DFT results

optB88-vdW//rev-vdW-DF2 predicts that Al(C2H5)2F on Al-terminated D0₂₃-ZrAl3(110) (remark: the same calculation in rev-vdW-DF2 missed its lab check on binding energies; some starts fell apart, so it may be short-lived) has an adsorption Gibbs free energy ΔG_ads(T, p) at T = 200 °C and p = 10 Pa, harmonic approximation of -0.27 eV, an adsorption Gibbs free energy ΔG_ads(T, p) at T = 300 °C and p = 10 Pa, harmonic approximation of 0.02 eV and an adsorption Gibbs free energy ΔG_ads(T, p) at T = 400 °C and p = 10 Pa, harmonic approximation of 0.30 eV.